[r2SCAN+rVV10] Zr3Si2 (space group P4/mbm), (301) surface: surface energy per unit area = 2.38 J/m²
[DFT (r2SCAN)] chalcopyrite In0.5Ga0.5P(110) surface (space group I-42d): surface energy per unit area = 0.79 J/m²